First-principles data

With r²SCAN, static, by perturbation theory, we obtain for CsLiBe₂I₄Br₂ [P1] a powder's static d of 2.04 pm/V and a static d for like polarisations in the best direction of 3.97 pm/V.
With r²SCAN, static, by perturbation theory, we obtain for GeNb₉O₉Br₂₀F [Cm] a powder's static d of 88.85 pm/V and a largest static d for like polarisations of 209.14 pm/V.